Computed values

r2SCAN gives an In atom (with a share of the trapped electrons; neighbours O at 2.22, 2.28, 2.29 and 2.44 Å; nearest metal Zn at 2.57 Å; 2.66 Å from the defect) at interstitial H (charge -1; as a hydroxyl; nearest metals Ga at 2.4 Å, In at 2.4 Å, Zn at 2.4 Å, In at 2.7 Å and Ga at 3.4 Å) in a-InGaZnO4 cooled at a rate of 3 × 10¹² K/s (remark: a learned potential made the glass; metals trap two of the electrons, and in HSE06 such forms are almost never as stable as charge +1; includes a lasting rearrangement of the glass) a number of s electrons gained within the atom's sphere on introducing the defect of 0.22.